DFT results

Calculations on Sr3AuZn3 (C2/m) with r²SCAN yield a formation energy from the elements of -0.38 eV/atom.